Computed values

Calculations on the titanium interstitial in rhombohedral aluminum fluoride with G0W0 from r2SCAN + r2SCAN relaxation energies (remark: a lower state may be missing; the guest may have taken a host atom's site; less sure for a partly filled d or f shell; an unsure finite-size correction; the carriers may be the host's own; a charge may not be stable; the host's gap may be too narrow; not converged with the cell's size; not checked against measurements) yield a (+3/+4) defect level above the top of the valence band of 2.78 eV. Calculations on fluorine incorporated at one Si lattice site 1.9 Å beneath the PtSi(011) surface (Si-terminated) (cell edges b₀ < a₀ < c₀) with r2SCAN+rVV10 on rescaled rev-vdW-DF2 geometries (remark: the same calculation in rev-vdW-DF2 missed its lab check on pure metals; metastable, as a structure with a displaced host atom lies over 1 eV lower) yield an energy to replace one silicon atom with fluorine, referred to gaseous HF less half a molecule of H$_{2}$ and to solid silicon of 2.90 eV and an E$_{seg}$ (vs. equivalent site 5.1 Å deep, negative when this site is preferred) of 0.65 eV. With r2SCAN+rVV10, we obtain for a surface O atom (bonded to Si, and to O of the adsorbate; 0.5 Å below the adsorbate-free surface's top heavy atom) beside adsorbed atomic O on dried amorphous SiO2, with strained, exposed Si and 1.4 free OH per nm² (coverage 0.69 per nm²) (remark: one small patch, and a learned potential made the glass; the surface is metastable, as it has a lower form; a bond of the surface opens) an O-Si bond distance of 1.68 Å and a distance from O to the bonded O atom of the adsorbate of 1.49 Å. Calculations on CH3CH2CHCH2 adsorbed on Ir(211) with rev-vdW-DF2 yield a nearest surface Ir distance from adsorbate C of 2.12 Å and a largest C-C bond length inside the adsorbate of 1.52 Å. With rev-vdW-DF2, we obtain for magnesium incorporated at one Si lattice site 1.5 Å beneath the CoSi$_{2}$(111) surface (Si-terminated) (remark: metastable, as the impurity lies lower away from the site) a h_Mg above the clean-surface top atomic plane of -1.41 Å, an off-site relaxation distance of magnesium of 0.05 Å, a nearest-neighbor Mg–Co distance of 2.42 Å, a nearest-neighbor Mg–Si distance of 2.66 Å, a Mg Bader charge of 1.48 e and a maximal displacement magnitude among host atoms of 0.18 Å. With r2SCAN ΔSCF, we obtain for substitutional gallium neighboring substitutional nitrogen in silicon-I (charge 0, atom: Ga with 3 Si at 2.37 to 2.38 Å and 1 N at 2.93 Å, part of the defect) (remark: such values missed their lab check, which had only other elements; one k-point can split like atoms by about 0.3 eV) a Ga 2p core-level binding energy shift relative to substitutional Ga on the Si site in charge state -1 of 1.24 eV, an initial-state term of ΔE$_{B}$(Ga 2p) (reference: Ga on the Si site, defect charge -1) of 1.07 eV and a final-state relaxation contribution to the Ga 2p BE shift (reference: Ga on the Si sublattice at charge -1) of 0.17 eV. With transition-state theory on HSE06-D3(BJ)//r2SCAN+rVV10, we obtain for tricarbonyl(2,3-dimethylbutadiene)ruthenium adsorbed on a-TiO$_{2}$ (4.1 OH/nm²) (in-plane cell area 1.46 nm²) (remark: not checked against measurements; one patch of a glass that a learned potential made) an Arrhenius activation energy E$_{a}$,des for desorption of the intact molecule, T = 250 °C of 1.09 eV, a common logarithm of k$_{des}$ in s⁻¹ for the molecularly adsorbed species leaving intact at 150 °C of 5.2, a common logarithm of k$_{des}$ in s⁻¹ for the molecularly adsorbed species leaving intact at 250 °C of 7.7, a common logarithm of k$_{des}$ in s⁻¹ for the molecularly adsorbed species leaving intact at 350 °C of 9.4 and a common logarithm of k$_{des}$ in s⁻¹ for the molecularly adsorbed species leaving intact at 450 °C of 10.6. With HSE06 on r2SCAN geometries, we obtain for an In atom (neighbours O at 2.08, 2.09, 2.21, 2.22, 2.23 and 2.34 Å; nearest metal In at 3.14 Å; 4.95 Å from the defect) at an O vacancy (charge +1; the missing O was bonded to 3 Ga; nearest metals Ga at 1.9 Å, Ga at 2.1 Å, Ga at 2.3 Å, Ga at 3.3 Å and In at 3.4 Å) in amorphous ternary oxide containing indium and gallium in a mole ratio of 1 to 1 (remark: a learned potential made the glass; the structure isn't a minimum in HSE06; it may ionize in a larger cell; this form is never the stable one in HSE06) an atomic s spin population ρ$_{s}$ in the PAW sphere of 0.004 electrons, a p-orbital spin population in the atom's PAW sphere of 0.003 electrons and a spin-up minus spin-down d occupation in the atom's PAW sphere of 0.001 electrons. Calculations on the Ge–Kr pair (neutral atoms, isolated) (lowest-lying electronic state obtained) with scalar-relativistic r2SCAN yield a highest occupied molecular orbital (HOMO) energy at r = 0.6 Å of -3.52 eV, a highest occupied molecular orbital (HOMO) energy at r = 0.7 Å of -3.09 eV, a highest occupied molecular orbital (HOMO) energy at r = 0.8 Å of -3.08 eV, a highest occupied molecular orbital (HOMO) energy at r = 0.9 Å of -3.12 eV, a highest occupied molecular orbital (HOMO) energy at r = 1 Å of -3.19 eV and a highest occupied molecular orbital (HOMO) energy at r = 1.1 Å of -3.25 eV. Calculations on gaseous WCl5(NH2) (name: amidopentachlorotungsten) with ωB97X-D3(BJ) yield a W Hirshfeld charge of 0.59 e, a minimum Hirshfeld charge on a single Cl atom of -0.14 e, a most positive Hirshfeld charge on a single Cl atom of -0.09 e and a q$_{Hirshfeld}$(NH2 ligand) of 0.03 e. With transition-state theory on RPBE with r2SCAN+rVV10's prefactor, we obtain for a single Ru adatom on a single pseudomorphic layer of Ag on Mo(110) (remark: not checked against measurements; the clean slab's structure differs between functionals; the added element's arrangement is assumed; the prefactor is assumed, and may be tenfold off) a k$_{ex}$ per path, adatom ↔ surface atom (T = 25 °C) of 52000 s⁻¹, a k$_{ex}$ per path, adatom ↔ surface atom (T = 100 °C) of 1.8e+06 s⁻¹, a k$_{ex}$ per path, adatom ↔ surface atom (T = 250 °C) of 1e+08 s⁻¹ and a k$_{ex}$ per path, adatom ↔ surface atom (T = 400 °C) of 9.5e+08 s⁻¹. With HSE06 on r2SCAN geometries, we obtain for a Zn atom (bonded to 4 O at 1.93 to 2.06 Å) in amorphous ternary oxide containing indium and zinc in a mole ratio of 1 to 5 (undefected host, quenched structure no. 1) (remark: such values missed their lab check; a learned potential made the glass) a QCC C_Q for Zn-67 of 8.5 MHz. Calculations on the reaction Si-N + H2S → Si-SH + H-N of one molecule with one Si-N bond in a-SiCN:H with 39 at.% H (modeled as Si$_{36}$N$_{22}$C$_{28}$H$_{54}$) (for the bond that gave the lowest TS in the search) with r2SCAN+rVV10 (remark: barely checked against measurements; the glass is a bond-switching model; probably about 0.2 eV too low, to judge by coupled cluster on molecules; not counting bonds whose product is barely a minimum; the attacked bond doesn't fully break; a higher saddle may lie on the way) yield an E$_{TS}$ − E(lowest state of the molecule beside the bond) of 0.56 eV. With one-shot HSE06 on r2SCAN+rVV10 orbitals and geometries, we obtain for a free-standing (100) film of 12 cation layers cut from rock salt (Fm-3m) AlN (bare) (remark: not checked against measurements) a surface energy (mean of both faces) of 1.49 J m-2, an excess energy over wurtzite bulk (P63mc) of 439.9 meV per cation and an energy of the crystal that it was cut from relative to the bulk wurtzite (P63mc) phase of 314.4 meV per cation. With r2SCAN+rVV10, we obtain for an I atom (bonded to Al of the surface) of reacted SiI4 (split into I3Si (on Al and O) and I (on Al)) on clean α-Al$_{2}$O$_{3}$(0001) (θ = 0.73 nm⁻²) (remark: other products may be lower) an I–Al(surf) bond length of 2.50 Å and a height along the surface normal, measured from the adsorbate-free slab's topmost heavy atom of 3.2 Å. Calculations on the aqueous conversion of [SnCl(OH)(H2O)2] (seesaw, singlet) to [SnCl(OH)(H2O)] (trigonal pyramidal, singlet) (balanced by liquid water) with r2SCAN-D4/SMD//B3LYP-D4 with no outer waters (remark: not checked against measurements) yield a standard Gibbs free energy change at 25 °C of -4.9 kJ mol⁻¹. Calculations on the (554)/($\bar{1}$$\bar{1}$8) asymmetric tilt boundary with a Σ11 misorientation about [1$\bar{1}$0] in face-centred cubic Al with DFT (r2SCAN) (remark: not checked against measurements) yield a reversible work of separation into plain, relaxed crystal faces of 1.61 J m-2 and an energy per unit area to cleave the defect-free crystal along the boundary planes of 2.09 J m-2. With hybrid DFT (HSE06), we obtain for an O vacancy capturing one H in amorphous Ga-Zn-O (Ga:Zn = 2:1) (remark: a learned potential made the glass; not checked against measurements; leaves out levels buried in the valence band; some of its traps are shallow in r2SCAN, and may ionise in a larger cell) a site-to-site spread (SD) of the occupied defect Kohn-Sham eigenvalue, charge state -1 of 0.37 eV. Calculations on electron-impact cracking of GaH$_{2}$Cl gas to GaH$_{2}$⁺ + Cl + 2e⁻ with r2SCAN-D4//ωB97X-D3(BJ) (remark: not checked against measurements) yield a thermochemical threshold E$_{th}$(0 K) of 11.70 eV. Calculations on tetrakis(dimethylamido)hafnium adsorbed on a full inhibitor layer of ethanol (bound by EtOH → C2H5O* + ½ H2; 4.7 per nm²) on bare Cu(111) (1.48 nm² cell) with r2SCAN+rVV10 (remark: not checked against measurements) yield an adsorption energy of the intact molecule, negative when bound of -0.64 eV. With ωB97X-D3(BJ), we obtain for gaseous MoOCl(OEt)⁻ (doublet, anion of: chloro(ethoxo)oxomolybdenum) an energy of zero-point vibrations of 2.002 eV. Calculations on the second transition state in the aqueous cleavage of the Si-Si bond of Si(BH3⁻)(SiH3)(OH)-SiH3 (a cluster model of silicon with boron) by HF (3 further explicit waters, etchant at 1 mol/L, direct path with no adduct; at this point: 2 H transfers) with B3LYP-D4/C-PCM yield an interatomic distance r(Si-Si) for the bond to the departing group of 4.212 Å and a magnitude of the imaginary wavenumber of 944 cm^-1. Calculations on Br bound to the Ni vacancy in nickel monoaluminide in Pm$\bar{3}$m, #221 with DFT (r2SCAN) (remark: not checked against measurements; the small cell strains the interstitial, raising its energy) yield a log10 of the vacancy-to-host-atom ratio at which half of the bromine is trapped at 100 °C of -52.9, a log10 of the vacancy-to-host-atom ratio at which half of the bromine is trapped at 400 °C of -29.3 and a log10 of the vacancy-to-host-atom ratio at which half of the bromine is trapped at 800 °C of -18.4. Calculations on an O atom (bonded to 1 In, 2 Ga and 1 Zn at 1.92 to 2.28 Å) in a-InGaZnO (In:Ga:Zn = 3:1:1) (undefected host, quenched structure no. 2) with LAK on r2SCAN geometries (remark: such values missed their lab check; a learned potential made the glass) yield a C_Q(¹⁷O) of -2.22 MHz. With optB88-vdW//rev-vdW-DF2, we obtain for Rh(CH$_{3}$)F$_{5}$* + H* -> RhF$_{5}$* + CH$_{4}$* on Rh (111) (remark: the same calculation in rev-vdW-DF2 missed its lab check; the saddle is only one stage's, and another may be higher; a much lower path may exist; DFT didn't follow the whole path) an activation barrier with respect to the separately adsorbed reactants of 1.24 eV. Calculations on SiH$_{3}$SiH$_{2}$SiH$_{2}$ on Si-terminated TaSi$_{2}$(10$\bar{1}$2) with rev-vdW-DF2 (remark: this method missed its lab check; some starts fell apart, so it may be short-lived) yield an E$_{f}$ (vs. SiH$_{4}$(g), H$_{2}$(g)) of -1.63 eV. Calculations on the reaction H* + H* → H2(g) (recombinative desorption) at the two atoms of one dimer (Ge-H and Ge-H) on H-covered Ge(001)-2×1, strained by −1.5% in its plane (in-plane supercell area 2.48 nm²) with HSE06-D3(BJ)//r2SCAN+rVV10 (remark: not checked against measurements) yield a ΔE to the non-interacting products (reaction energy) of 1.40 eV, a reaction energy to the adsorbed products, before desorption of 1.31 eV and a desorption energy of the gas-phase product of 0.09 eV. With ωB97M-V//r2SCAN+rVV10, we obtain for the reaction Hf(NH2)4* → Hf vacancy + Hf(NH2)4(g) at a top Hf atom (originally bonded to already come out onto the surface, 6.3 Å from its site, and has 6 F) on fluorinated m-HfO$_{2}$($\bar{1}$11) with 18.3 F/nm² (restructured surface, 1.31 nm² supercell) (remark: not checked against measurements; the surface has many rebuilt forms, and lower ones may exist; the surface is metastable, as it has a lower form) an E$_{des}$ of the etch product of 4.58 eV. With scalar-relativistic MP2, we obtain for the Ge–Cs pair (neutral atoms, isolated) (lowest electronic state found, unrestricted calculation) (remark: unlike r2SCAN's) a 2M_S at R = 2.4 Å of 3. Calculations on the gas-phase dissociation PHBr → PH + Br with r2SCAN-D4//ωB97X-D3(BJ) (remark: not checked against measurements) yield a bond strength (BDE, 0 K) of 2.83 eV. Calculations on a Ga atom (neighbours O at 1.81, 1.84, 1.86 and 1.88 Å; nearest metal Zn at 2.79 Å; 2.88 Å from the defect) at an O vacancy (charge +2; the missing O was bonded to 2 Ga and 2 Zn; nearest metals Zn at 1.6 Å, Zn at 2.1 Å, Ga at 2.4 Å, Ga at 2.9 Å and Zn at 3.1 Å) in amorphous ternary oxide containing gallium and zinc in a mole ratio of 1 to 2 with DFT (r2SCAN) (remark: such values missed their lab check; a learned potential made the glass; includes a lasting rearrangement of the glass) yield a nuclear quadrupole coupling constant C_Q of ⁷¹Ga of 14.8 MHz and a quadrupolar asymmetry parameter η$_{Q}$ of 0.68. Calculations on the aqueous conversion of [Ru(OH)3(H2O)3]⁺ (octahedral, triplet) to [Ru(OH)3(H2O)3]⁺ (octahedral, singlet) with PBE0-D3(BJ)/SMD//B3LYP-D4 with no outer waters (remark: not checked against measurements) yield a standard Gibbs free energy change at 25 °C of 15.7 kJ mol⁻¹.